thallium bismuth telluride (R3̄m) by HSE06, intrinsic part, bands filled at 300 K → spin Hall conductivity in HSE06 58 ħ/e S/cm, spin Hall conductivity in HSE06 with the spin along its own flow 21 ħ/e S/cm